CsRbAuP (Ama2), (010)-oriented surface, 19.0 Å film / r2SCAN+D4 / ionisation energy 1.95 eV
Sn2GeSi (I-42d), (110) surface, 4.3 Å film, hydrogen-capped / HSE / ionisation energy 5.27 eV
ordered In0.6Al0.4Sb (I-4m2), (100)-oriented surface, 6.8 Å film / HSE / ionisation energy 4.99 eV
ordered Hf0.5Zr0.5S1.5Se0.5 (C2/m), two-dimensional crystal, 1 layer / HSEsol / ionisation energy 6.69 eV
BaS2 (C2/c), (010)-oriented surface, 4.7 Å film / SCAN / ionisation energy 5.48 eV
TaIrO4 (C2/m), (100)-oriented surface, 11.9 Å film / HSE / ionisation energy 7.30 eV
SnHgSe2 (R3m), two-dimensional crystal, 1 layer / LDA (remark: doubtful) / ionisation energy 5.04 eV
Li2HfBr6 (P-31m), sheet, 2 layers / HSEsol / ionisation energy 8.09 eV
CdTe (P4_2/mnm), (101)-oriented surface, 11.9 Å film / vdW-DF-cx / ionisation energy 5.35 eV; vs expt.: CdTe (F-43m): ionisation energy = 5.9 eV (sum of gap and electron affinity)
Gd2Si2O7 (P2_1/c), (010)-oriented surface, 11.0 Å film / r²SCAN / ionisation energy 6.25 eV
Ga2GeTe (I-42d), (110) surface, 12.6 Å film / HISS / ionisation energy 5.15 eV
Ca2HgBr6 (C2/m), sheet, 3 layers / HSE12s+SOC / ionisation energy 7.92 eV
InGa2Al2P5 (Cm), (010) surface, 7.8 Å film / GGA-PBEsol / ionisation energy 5.52 eV
MgCuP (P6_3mc), (11-20)-oriented surface, 11.8 Å film / r2SCAN+D3(BJ)-ATM / ionisation energy 3.79 eV
orthorhombic YInO3, (001)-oriented surface, 10.9 Å film / r2SCAN+D3(BJ) / ionisation energy 5.88 eV
KRuTeO6 (P312), (11-20)-oriented surface, 7.8 Å film / HSE (remark: not the ground state) / ionisation energy 7.10 eV
Sr2MnO3F (P4/nmm), (100)-oriented surface, 5.7 Å film / HSE12s (remark: not the ground state) / ionisation energy 3.82 eV
MgTlO6I (P312), (11-20)-oriented surface, 7.8 Å film / GGA-PBEsol / ionisation energy 7.21 eV
GaAl2As2Sb (Imm2), (010)-oriented surface, 12.4 Å film / LDA / ionisation energy 4.94 eV
RbLiZnO2 (C2/m), (110)-oriented surface, 12.7 Å film / HISS / ionisation energy 4.57 eV
Mg3BN3 (P4/mmm), (110) surface, 4.4 Å film / BLYP / ionisation energy 3.94 eV
KAuBr3, (100) slab, about 11 Å thick (on the ordered crystal's own axes) / r²SCAN / ionisation energy 5.53 eV
LaYCu2O4 (P-3m1), (11-20)-oriented surface, 7.3 Å film / HSE / ionisation energy 4.79 eV
In5N4P (R3m), (11-20) surface, 5.4 Å film / HSE / ionisation energy 5.42 eV